Crystal  Case  Functional  Remark  Shortest Mn–Se bond length, q = +2 [Å]
alpha-dibismuth triselenide  interstitial manganese  HSE06  this charge state isn't settled  2.72